{"compound": "(2×1) Ge(100) with one hydrogen atom chemisorbed on each atom of the surface dimers", "system": "etch step F2(g) → F (on a further Ge) + F (on the site's own Ge), with none of the surface's bonds parted, though Ge-Ge is stretched to 3.0 Å (the first reaction of F2 near the Ge-Ge back bond of (*Ge)2GeF2; once the site has reacted with 1 HF), periodic slab with a lateral area of 1.28 nm²", "method": "r²SCAN+rVV10", "remark": "not checked against measurements", "E(product) − E(separated reactants) [eV]": -4.46}
{"compound": "loss of one F atom from adsorbed CF2 to the Pt(111) surface, leaving CF* and F*", "method": "rev-vdW-DF2", "remark": "not checked against measurements", "reaction energy for separately adsorbed reactants and products [eV]": 0.02}